| crystal | symmetry | theory | result |
|---|---|---|---|
| BaSi(PO4)2 | C2/m | r²SCAN | electron effective mass m* 0.54 mₑ |
| Li5VO4F | Cc | r2SCAN+U | net magnetization 0.09 Bohr magnetons per atom |
| Fr2NbIBr5 | I4mm | r2SCAN+rVV10 | magnetic moment at the Nb site 0.70 Bohr magnetons |
| Er2Zn17 | R-3m | r²SCAN | imaginary part of the interband dielectric function at 0.5 eV 95; imaginary part of the interband dielectric function at 0.75 eV 69; imaginary part of the interband dielectric function at 1 eV 43; imaginary part of the interband dielectric function at 1.25 eV 30; imaginary part of the interband dielectric function at 1.5 eV 29; imaginary part of the interband dielectric function at 2 eV 27 |
| Ca2Au2GaAl3 | Cm | r²SCAN | spectral reflectance R(λ) at 450 nm 58 %; spectral reflectance R(λ) at 550 nm 53 %; spectral reflectance R(λ) at 633 nm 55 %; spectral reflectance R(λ) at 650 nm 54 % |
| TaW4Ir5 | P4/mmm | r²SCAN | Ta-5d N(E_F) per eV per Ta atom 0.62; W-5d N(E_F) per eV per W atom 0.52; Ir-5d N(E_F) per eV per Ir atom 0.29 |
| CuZn2GaSe4 | R3m | r²SCAN | interband ε_2 averaged over 800–2500 nm 4.4 |
| Sc5MoRu6 | Immm | r²SCAN | formation energy from the elements -0.54 eV atom⁻¹ |